Simulation summary

Compound, Case, Functional, Remark, Electron capture barrier from Marcus theory (initial charge state -1) [eV]
4H-silicon carbide, "silicon monovacancy adjacent to boron replacing carbon, on the hexagonal site of Si and the quasi-cubic site of C, net spin 2 μB at charge -1 and 1 μB at charge -2", DD-r2SCAN, "the same atoms are lower as another defect; the carrier changes its orbital on the way; such barriers missed their lab check, and real ones can be far lower", 0.23